DFT results

Calculations on Ra2ZrTiO6 in Fm-3m with G0W0 with spin-orbit coupling yield a calculated Eg of 4.03 eV. Calculations on orthorhombic Sn₂K₂O₃ in Pmmn, no. 59 with HSE06 hybrid DFT yield a calculated Eg of 1.76 eV. With r2SCAN meta-GGA, we obtain for rhombohedral NiMgF₆ in R3̄, no. 148 a calculated Eg of 2.13 eV. With HSE06 hybrid DFT, we obtain for monoclinic Mn₃Cu₂S₄ in Cc, no. 9 a calculated Eg of 2.29 eV. With HSE06 hybrid DFT, we obtain for PdPt2S3 in Pmmm a calculated Eg of 1.21 eV. Calculations on hexagonal CoBe₂CuO₄ in P6₃/mmc, no. 194 with r2SCAN+U yield a calculated Eg of 2.47 eV. With r2SCAN meta-GGA, we obtain for monoclinic K₂LaAgB₂O₆ in P2₁/c, no. 14 a calculated Eg of 3.05 eV. Calculations on orthorhombic BaSi₂ with HSE06 hybrid DFT yield a calculated Eg of 1.25 eV. Experimentally, BaSi2 (Pnma) has a band gap of 1.3 eV. With r2SCAN+rVV10, we obtain for orthorhombic Sn₇PbO₁₆ in Fmmm, no. 69 a calculated Eg of 1.33 eV. Calculations on Tl2BaO4 in I4/m with r2SCANh yield a calculated Eg of 1.74 eV. With vdW-DF3-opt2, we obtain for orthorhombic InCuLiI₃ in Cmcm, no. 63 a calculated Eg of 1.98 eV. Calculations on tetragonal Ga₂CuAsSe₂ in I4̄m2, no. 119 with HSE06 hybrid DFT yield a calculated Eg of 0.89 eV.